InAlP2 (P-4m2) with Si on 12.5% of the In sites (1.4×10²¹ cm⁻³), ordered alloy, periodic array of neutral dopants, at the undoped r2SCAN lattice, no spin-orbit coupling
functional: r²SCAN
remark: the same calculation in HSE06 missed its lab check
rigid-band optical mass m*_opt along c of the undoped crystal at matched electron density: 0.370 mₑ
optical effective mass for E ⊥ c (pure host, rigid bands, equal electron count): 0.497 mₑ

4H-SiC, Si-site vacancy paired with interstitial O, quasi-cubic (k) Si site, total magnetic moment 1 μB for q = -1 and 0 μB for q = -2, metastable configuration for q = -1
functional: HISS + one-dimensional multiphonon theory with HSE06 coupling
remark: the same atoms are lower as another defect; such values missed their lab check badly, and real capture can be far faster
direct multiphonon-emission cross section for conduction-band electron capture at 300 K, q = -1: 4.1e-17 cm²

aqueous YF₂(H₂O)-OY(OH)₂(H₂O) + HF + H₃O⁺ reaction (Y–O cleavage, Y₂O₃ cluster model), reactants plus 3 explicit H2O, preformed etchant complex conc. 1 M, incoming group attaches to the metal first
functional: r²SCAN-D4/SMD//B3LYP-D4
remark: this method missed its lab check; the metal has fewer neighbors than in many solids, so may react far more easily than its film; the metal may hold too few waters; ωB97M-V's barriers on metals are below measured ones; forms with a further bridge, which can be much lower, were left out
ΔG‡(25 °C, largest rise from reactants or any earlier minimum): 44.1 kJ mol⁻¹
log10 of the pseudo-first-order Eyring rate constant per bond in s⁻¹ at 25 °C and 1 mol/L preassociated etchant: 5.1

clean silver (111) surface, ordered monolayer of the phosphonic acid C4H11O3P (R-PO(OH)2 → RPO3* + H2, R = butyl), 3.47 × 10¹⁴ molecules/cm², 1 per cell
functional: rev-vdW-DF2
count of tail torsion angles in the gauche state: 0 per cell
mean molecule–substrate bond count: 6 per molecule
mean O_ads–Ag_surf bond length: 2.36 Å

amorphous HfO2 with 6.7 OH per nm², Si atom (bonded to 2 H, and to 2 O and 2 Hf of the surface) of intact adsorbed SiH2, coverage 0.84 per nm²
functional: r²SCAN ΔSCF on r²SCAN+rVV10 geometries
remark: its lab check passed, but had no case like this; one small patch, and a learned potential made the glass; at best metastable, as a reacted form is lower; a bond of the surface opens
Si 2p3/2 BE (vs. E_vac of the adsorbate-free surface, one-point calibration to experiment): 105.09 eV

CH2CH2I adsorbed on Rh(111) precovered with 1.9 acac per nm², 1.57 nm² cell, acac: acetylacetonate
functional: optB88-vdW//rev-vdW-DF2
remark: the same calculation in rev-vdW-DF2 missed its lab check on clean surfaces; an adsorbed state may be short-lived
formation energy taking CH₄(g), HI(g) and H₂(g) as reference states: 0.77 eV

amorphous phase of In-Ga-Zn-O with 2:3:1 cation stoichiometry, mean spectrum of 8 random O atoms, quenched sample no. 1, free of defects, convolved with a 1 eV broadening function, energies calibrated on the observed peak of ZnO
functional: r²SCAN with a full core hole
remark: such values missed their lab check; a learned potential made the glass
X-ray absorption onset E_onset at the O K edge (0.25 Mb criterion): 532.18 eV
O K-edge absorption centroid position in the 528–548 eV window: 538.63 eV
oxygen K-shell absorption peak energy Ep (only peak): 534.8 eV

amorphous In-Zn-O with In:Zn = 2:1, Zn atom (bonded to 4 O at 1.90 to 2.00 Å), defect-free, melt-quenched sample 3
functional: LAK on r²SCAN geometries
remark: such values missed their lab check; a learned potential made the glass
nuclear quadrupole coupling constant C_Q of ⁶⁷Zn: 22.0 MHz

pristine Ir(111), band of the Ir-F stretch of F bonded to Ir (one mode per cell) at the reacting site before the step F* + H* → HF (earlier: HF dissociates at a bond to H), 1.0 nm² surface cell
functional: GGA-PBEsol
mean internuclear distance r of the bonds taking part in the stretch: 1.947 Å

ZrHfO₄ in #7, substitutional La on the Hf site paired with interstitial H, polar orthorhombic phase, Hf and Zr in alternate (001) planes, charge +1, spin 1/2, about C1 symmetry, nucleus: Hf with 7 O at 2.03 to 2.25 Å, 2.09 Å from the atom with the most spin
functional: PBEsol on HSE06 geometries
remark: a lower, rearranged state exists; the isotropic part lacks core polarization
A_iso(¹⁷⁷Hf): -17.2 MHz
dipolar ¹⁷⁷Hf hyperfine coupling constant T (A∥ = a_iso + 2T): -0.72 MHz

monoclinic ZrO₂, substitutional Ca on the Zr site paired with substitutional Si on the Zr site, charge -1, spin 1/2, about C1 symmetry, nucleus: Zr with 7 O at 2.07 to 2.26 Å, 2.26 Å from the atom with the most spin
functional: r²SCAN on HSE06 geometries
remark: this charge is never the stable one; the isotropic part is numerically unsure by about 3 MHz; the isotropic part lacks core polarization; in a test radical the isotropic part was over 25% off the all-electron value
isotropic component of the ⁹¹Zr hyperfine tensor: 10.5 MHz

reaction Ru(EtCp)2* → Ru(EtCp)* + (EtCp)* on Al-terminated RuAl(100) precovered with 1.9 CH3CH(CH2)CH3 per nm², supercell area of 1.61 nm²
functional: RPBE//rev-vdW-DF2
remark: the path may rise further; only an estimate, as no saddle converged
TS energy vs. gas-phase reactant: 4.01 eV

Co(CH₂CHCH₂)(CO)₃* → Co(CO)₃* + CH₂CHCH₂* step on Si-terminated CoSi₂(111) already holding 5.4 CH₃* per nm², supercell area of 1.49 nm²
functional: harmonic transition-state theory on r²SCAN+rVV10//rev-vdW-DF2
remark: the same calculation in rev-vdW-DF2 missed its lab check on clean surfaces' barriers; the barrier may be far too high, as the path may not begin at the reactant's lowest pose; the surface itself rearranges; a lower path may have been missed; may be too fast, as any rise to the separated fragments isn't counted
decadic logarithm of the reactive sticking coefficient at 300 °C in the absence of blocking by the layer: -6.7

SnF₄ (001), reaction Sn* + NMe3(g) → Sn(NMe3)* at a top Sn atom (originally bonded to 6 F), 1.65 nm² supercell
functional: HSE06-D3(BJ)//r²SCAN+rVV10
remark: not checked against measurements
reaction energy for uptake of the ligand: -1.60 eV

AlN(0001) with 0.75 F per top-layer Al atom, surface Al atom (bonded to 3 N and F; 1.8 Å below the adsorbate-free surface's top heavy atom) beside reacted SiH2Cl2 (split into ClH2Si (on Al and F) and Cl (on Al)), adsorption density 1.00 nm⁻²
functional: r²SCAN ΔSCF on r²SCAN+rVV10 geometries
remark: its lab check passed, but had no case like this; the slab has an unscreened polarization field; other products may be lower
ΔBE_final(Al 2p3/2) vs. substrate peak: 0.26 eV

single Cu adatom on the Ta(110) surface whose outermost layer is one-quarter Ni
functional: RPBE
remark: not checked against measurements; the added element's arrangement is assumed
barrier for replacement of a surface-layer atom by the adatom (exchange process): 0.761 eV

quartz (SiO₂) in #154, substitutional S on the O site paired with interstitial H, charge 0, spin 1/2, about C1 symmetry, nucleus: O with 2 Si at 1.61 Å, 2.55 Å from the atom with the most spin
functional: DD-PBE0 on HSE06 geometries
remark: this charge is never the stable one
isotropic ¹⁷O hyperfine constant A_iso: -17.0 MHz
electron–nuclear dipolar coupling constant T for ¹⁷O (A∥ = A_iso + 2T): -2.41 MHz
¹⁷O quadrupole coupling constant: -5.56 MHz
N↑ − N↓ in the atom's Voronoi cell: 0.015 electrons

bilayer of GaSe-type GaInS2 (S-Ga-In-S from the bottom) on ZrS2 in AbC BccB stacking, stacking written from the bottom layer up, anion sites capitalized, lattice mismatch fully accommodated by strain
functional: LDA
remark: not checked against measurements
VB edge position relative to E_vac on the upper side: -6.669 eV
EC − E_vac,top: -5.887 eV

amorphous InGaZnO4 of low density (5.53 g/cm³), O atom (neighbours Ga at 1.82 Å (which has 4 O), In at 2.04 Å (5 O), In at 2.26 Å (4 O); 3.21 Å from the defect) at an O vacancy (charge 0; the missing O was bonded to 2 In and 1 Ga; nearest metals In at 1.9 Å, In at 2.0 Å, Ga at 2.9 Å, Zn at 3.9 Å and Zn at 4.0 Å), 1 eV broadening, energy scale calibrated to ZnO's measured peak
functional: r²SCAN with half a core hole
remark: such values missed their lab check; a learned potential made the glass
X-ray absorption onset E_onset at the O K edge (0.25 Mb criterion): 531.31 eV
O K-edge absorption centroid position in the 528–548 eV window: 538.75 eV
O K-edge XAS peak position (1st of 3 peaks): 536.3 eV
energy position of oxygen K-edge XANES peak 2 of 3: 538.2 eV
energy of the 3rd of 3 peaks in the O K-edge XAS spectrum: 544.0 eV

free pair of neutral rhenium and osmium atoms, lowest-energy electronic solution found, head-on encounter, energy as ECM
functional: scalar-relativistic CCSD(T)
remark: not checked against measurements; lacks spin-orbit coupling, which matters here
closest-approach distance at 10 eV: 1.585 Å
closest-approach distance at 30 eV: 1.424 Å
closest-approach distance at 100 eV: 1.207 Å

O vacancy close to the GaN(1-100)/SiO₂ interface, at a depth of 1.5 Å in amorphous SiO₂ from interface 1, 2-fold coordinated by Si
functional: r²SCAN
remark: one site in one model; shallow levels aren't counted; the defect moves or rebonds away from this site
q(EF = E_VBM), GaN: 2 e
stable charge q at the GaN conduction-band edge Fermi level position: 0.00 e

Ru in #194, fully relaxed (11-22)[-1-123] shear deformation
functional: r²SCAN
bond length d of the most stretched Ru–Ru pair at a shear strain of 0%: 2.641 Å
bond length d of the most stretched Ru–Ru pair at a shear strain of 1.4%: 2.655 Å
bond length d of the most stretched Ru–Ru pair at a shear strain of 3.5%: 2.679 Å
bond length d of the most stretched Ru–Ru pair at a shear strain of 7%: 2.724 Å

single Ga atom adsorbed on monolayer 1T-HfS₂
functional: transition-state theory on rev-vdW-DF2 with r²SCAN+rVV10's prefactor
remark: the same calculation in r2SCAN+rVV10 missed its lab check on barriers; only a scale, as the barrier is under 3 kT
hopping rate per path in the easiest direction at 250 °C: 1.3e+11 s⁻¹
hopping rate per path in the easiest direction at 400 °C: 2.3e+11 s⁻¹

amorphous phase of In-Ga-Zn-O with 5:1:6 cation stoichiometry, In atom (bonded to 6 O; 3.65 Å from the defect) at an O vacancy (charge 0; the missing O was bonded to 1 In and 2 Zn; nearest metals In at 1.3 Å, Zn at 1.7 Å, Zn at 2.7 Å, Zn at 2.8 Å and Zn at 3.2 Å)
functional: HSE06 on r²SCAN geometries
remark: such values missed their lab check, which had only other elements; a learned potential made the glass; includes a lasting rearrangement of the glass
¹¹⁵In quadrupole coupling C_Q (eQV_zz/h): -144 MHz

gas-phase dissociative ionization e⁻ + SiCl2(NMe2) → SiCl2 + NMe2⁺ (rearranged) + 2 e⁻
functional: PBE0-D3(BJ)//ωB97X-D3(BJ)
remark: not checked against measurements
thermodynamic threshold (T = 0 K): 8.21 eV

bilayer GaS (parallel, AbbA BccB → AbbA CaaC sliding), +2% in-plane biaxial strain, sites labeled bottom to top, uppercase for anions and lowercase for cations
functional: rev-vdW-DF2
remark: not checked against measurements
strained lattice constant a (fixed at the isolated layer's value at this strain): 3.672 Å
Δ(V_vac,top − V_vac,bottom): 22.0 mV
2D switchable OOP polarization (half the absolute change in dipole moment per area): 0.097 pC/m
critical shear stress for interlayer sliding: 307 MPa
second-order 2D elastic constant C11 of a single sheet: 74.1 N/m
second-order 2D elastic constant C12 of a single sheet: 14.3 N/m

Sn-doped polar orthorhombic Hf₀.₅Zr₀.₅O₂ (Pca2₁) with Sn on 6.25% of cation sites, (001) film, -2% biaxial strain, Hf₁₅Zr₁₅Sn₂O₆₄ SQS cell, homogeneous polarization switching with polar and spacer layers interchanged
functional: LDA
remark: not checked against measurements
ferroelectric switching barrier: 57.1 meV per formula unit
energy difference between the reversed and initial states at fixed dopant positions: 0.1 meV per formula unit
c-axis spontaneous polarization, half the polarization change on switching: 61.1 μC cm⁻²

reactant complex (RC) of the silylation NiCl₂(g) + SiHCl₃(g) → Ni(SiCl₃)Cl(g) + HCl(g), S = 1
functional: ωB97X-D3(BJ)
entropy difference ΔS vs. free reactants (298 K, 1 bar): -126.5 J/(mol K)
r_Ni–Cl (extra reactant–reactant bond): 2.42 Å
Ni–Cl Mayer BO (additional inter-reactant bond): 0.38
Hirshfeld fragment charge (first reactant): -0.18 e
net spin population (α − β) on the first reactant moiety: 1.94

wurtzite ZnO in P63mc, N on O's site next to S on O's site, charge 0, spin 1/2, about Cs symmetry, nucleus: O with 4 Zn at 1.96 to 1.98 Å, 6.26 Å from the atom with the most spin, mean of 2 alike
functional: HSE06
isotropic ¹⁷O hyperfine constant A_iso: -2.16 MHz
electron–nuclear dipolar coupling constant T for ¹⁷O (A∥ = A_iso + 2T): -1.16 MHz
¹⁷O quadrupole coupling constant: -0.72 MHz
quadrupolar asymmetry parameter ηQ: 0.89
N↑ − N↓ in the atom's Voronoi cell: 0.007 electrons
site-projected net spin of p character (PAW sphere): 0.006 electrons

bare TiN(100), one impact of a neutral 5 eV Cl atom, incident along the normal, on a line that passes 1.08 Å from N at the top and 1.12 Å from Ti 0.2 Å below the top, slab at 0 K, depths below the host's highest atom, negative above it
functional: r²SCAN molecular dynamics
remark: one trajectory, not a mean
projectile depth at 1.3 fs: -3.22 Å
projectile depth at 10.8 fs: -2.58 Å
projectile depth at 20.3 fs: -1.96 Å
projectile depth at 34.3 fs: -1.29 Å
projectile depth at 58.7 fs: -1.58 Å
projectile depth at 75.8 fs: -2.12 Å

bismuth solute at the Σ9 (114)[1-10] coincidence-site-lattice symmetric tilt boundary in bcc molybdenum, one solute per 0.84 nm² of boundary area
functional: r²SCAN
remark: not checked against measurements
segregation energy to the free surface, referenced to a substitutional solute in bulk Mo, without solute migration to another surface site after cleavage (negative favours segregation): -4.01 eV

the aqueous cleavage of the Si-C bond of SiF3-CH2Cl (a cluster model of a low-k film, as made or after a plasma) by water, 3 further explicit waters, in pure water, associative path
functional: r²SCAN-D4/SMD//B3LYP-D4
remark: this method missed its lab check; in ωB97M-V/SMD it lies below a neighboring minimum, so is no barrier from that side
Gibbs free energy of the second transition state (H transfer) relative to the separated reactants at 25 °C: 3.4 kJ mol⁻¹